First-principles data

Within DFT-r2SCAN, K2HCl (space group P4/mmm) (temperature: 600, doping: 21) is found to have a conductivity mass with 10²¹ electrons per cm³ at 600 K of 0.78 mₑ, a complexity factor with 10²¹ electrons per cm³ at 600 K of 2.8, a peak power factor with electrons at 600 K for 10 fs along the best axis of 36.2 μW/(cm K²), a conductivity mass with 10²¹ holes per cm³ at 600 K of 5.02 mₑ, a complexity factor with 10²¹ holes per cm³ at 600 K of 1.3 and a peak power factor with holes at 600 K for 10 fs along the best axis of 34.6 μW/(cm K²). Within vdW-DF-cx, AgAuCl2 (space group Pccm) is found to have a calculated band gap of 1.5 eV.